We ran PBE+D3(BJ) on Si2Se3S (P1) and found that its mixing enthalpy with respect to C2/c SiSe<sub>2</sub> and C2/c SiS<sub>2</sub> is 3.675 meV atom⁻¹.